Calculations on an Re atom inserted into amorphous Cu<sub>50</sub>Zr<sub>50</sub> (starting positions at the largest voids, after relaxation, mean over sites) with r2SCAN (remark: a learned potential made the glass) yield an electrons lost by Re at its resting site (Bader analysis) of -2.01 e, a volume assigned to rhenium at rest by Bader partitioning of the charge density of 26.1 Å3, a magnetic moment of Re at rest (not at a saddle point) of 0 Bohr magnetons and an equilibrium distance between Re and the closest atom of 2.52 angstrom.
With r2SCAN, we obtain for vacancy-mediated rhenium diffusion in RuAl in Pm-3m, #221 (substituting for Al, as a complex with a vacant Al site) (remark: in the lowest pair an atom of Ru has filled the Al vacancy and left its own site empty) a QTAIM charge of Re in the ground-state configuration of 0.25 e, a magnetic moment of Re in the lowest-energy state of 0.02 Bohr magnetons, a defect-induced volume change upon relaxation, lowest-energy state of 0.0 Å3, a shortest Re-Ru distance in the lowest-energy state of 2.52 angstrom and a shortest Re-Al distance in the lowest-energy state of 2.95 angstrom.